r2SCAN+rVV10 predicts that a free-standing (001) film of 6 cation layers cut from monoclinic (P21/c) HfO2 (2×1 cell, bare, doped with 1 Zr for Hf per 53 Å² cell, dopants in the middle layers) (remark: not checked against measurements) has a mean effective coordination number (ECoN) of Zr of 6.6, an average bond length d_avg at the Zr site of 2.133 angstrom, an average Bader charge of Zr of 2.67 e and an average change in bond vectors far from the dopants of 0.00 angstrom.